Computed values

formula; symmetry; case; method; remark; ¹⁰⁵Pd principal hyperfine constant A1 (smallest in magnitude) [MHz]; intermediate-magnitude principal value of the ¹⁰⁵Pd hyperfine tensor [MHz]; palladium-105 principal hyperfine constant largest in magnitude [MHz]; A_iso,cp(¹⁰⁵Pd) [MHz]
MgO; Fm-3m; Pd on Mg's site, charge -1, spin 1/2, about D4h symmetry, nucleus: Pd with 6 O at 2.24 to 2.38 Å, part of the defect and with the most spin; HSE06; "transition-metal guests' couplings missed their lab check; the orbital term is left out, and may be large"; 75.3; 75.3; 212; 27.2